Simulation summary

G0W0@r2SCAN (with r2SCAN's spin-orbit coupling added) predicts that monoclinic AuBiO2 (space group P2_1/m) has a calculated min. direct gap (G0W0, incl. SOC) of 2.47 eV and a calculated difference between the direct and fundamental band gaps (G0W0+SOC) of 0.71 eV.